DFT results

| Formula | Symmetry | System | Functional | Remark | S at carrier concentration 1e+18 cm⁻³ and T = 900 K [μV/K] | S at carrier concentration 1e+19 cm⁻³ and T = 900 K [μV/K] | S at carrier concentration 1e+20 cm⁻³ and T = 900 K [μV/K] | S at carrier concentration 1e+21 cm⁻³ and T = 900 K [μV/K] |
|---|---|---|---|---|---|---|---|---|
| Li2ZrF6 | P-31m | electrons | HSE06 + SOC | The electrons are so heavy that they may hop rather than move in bands, which the calculation assumes | -913 | -715 | -517 | -318 |
| monoclinic arsenic pentasulfide (As2S5) | C2/c, monoclinic | holes | HSE06 + SOC | - | 762 | 564 | 367 | 179 |